MgBaO₂ (space group P3₁21) was studied in rigid-ion Morse (force field), where its mean atomic volume equals 17.4 Å³/atom.
Pb replacing Ga in GaRhMg₄ (space group I4/mcm) (1/4 substitution) was studied in SevenNet-0 (machine-learned potential), where its energy of substitution equals 0.69 eV.
Within r2SCAN, Ag replacing Ir (site 1 of 2) in Co₃Ir₃W₂ (space group Amm2) (1/12 substitution) is found to have a mean density of states in a window of roughly ±0.4 eV centred on EF of 0.553 states/eV per atom, a spin polarisation in the vicinity of the Fermi level of 7.76 %, a M_tot per cell of 12.71 μ_B and a maximum local spin moment of 1.558 μ_B.
Within HSE06, P replacing S (next to 2 Hg and 4 Mg) in HgMg₃S₄ (space group Cmmm) (1/16 substitution) is found to have a computed HOMO-LUMO gap of 0.000 eV.
A neutral Ti antisite on the Mn site in MnTi₂Te₆ (space group P-3m1) (simulation box of 36 atoms) was studied in LDA, where its mean density of states in a window of roughly ±0.4 eV centred on EF equals 0.567 states/eV per atom, its spin polarisation in the vicinity of the Fermi level equals 10.77 %, its M_tot per cell equals 9.27 μ_B and its maximum local spin moment equals 3.576 μ_B.
SrCuSb (space group P63/mmc) was studied in r2SCAN (remark: doubtful: the gap is so narrow that the bands may be crossed or inverted), where its computed band gap equals 0.07 eV.
A neutral Te vacancy (site 2 of 2) in Ge6S3SeTe2 (space group Pm) (24-atom cell, from the pure elements) was studied in r2SCAN (remark: doubtful: it includes the strain energy of another functional's geometry), where its formation enthalpy equals 1.60 eV.
Within HSE06, Hg₂Ba₄AsP₃ (space group Cm) is found to have a crystal density of 5.983 g/cm^3, a mean nearest-neighbour (NN) spacing of 2.886 Å, a lattice parameter a of 17.18 Å, a b of 4.498 Å, a c-axis length of 8.033 Å and a conventional unit-cell parameter β of 90.22 °.
Within r2SCAN+D3(BJ)-ATM, a neutral C vacancy (site 1 of 3) in Sc8C5 (space group C2/m) (26-atom cell) is found to have a mean density of states in a window of roughly ±0.4 eV centred on EF of 0.634 states/eV per atom.
the (100) NiSr₂O₃Cl surface (space group P4/nmm) (5.7-Å-thick slab) was studied in r2SCAN+rVV10, where its electron work function equals 4.48 eV.
A neutral Al antisite on the Ga site in AlGa₂InAs₄ (space group C2/m) (32-atom cell, μi = μi(pure element)) was studied in PBEsol, where its formation enthalpy equals -0.44 eV.
The (010) surface of Mg2PtPd3 (space group Cmmm) (18.2 Å film) was studied in HSEsol (remark: doubtful: it includes the strain energy of another functional's geometry), where its specific surface energy equals 1.48 J/m2.
TaAg (space group Pm-3m) was studied in PBEsol, where its mean atomic volume equals 17.2 Å³/atom.
Ac₂SiBr₂ (space group P-3m1) was studied in r2SCAN+D3(BJ), where its formation energy equals -1.73 eV atom⁻¹.
A neutral Ni vacancy defect in CuNi₄Zr (space group F-43m) (24-atom cell, μi = μi(pure element)) was studied in SevenNet-0 (machine-learned potential), where its formation enthalpy equals 1.12 eV.
Within HISS, a 2D sheet of Mo₂WS₃Te₃ (space group Cm) (1-layer) (remark: doubtful) is found to have a conduction band minimum below the vacuum level of 4.86 eV.